DFT results

Within DFT-LDA, Ba2IrO6Sr (C2/m, #12) is found to have a DOS within ~0.4 eV of EF of 0.543 states/eV per atom, a spin polarization near EF of 11.48 % and a largest atomic spin magnetic moment of 0.913 μB.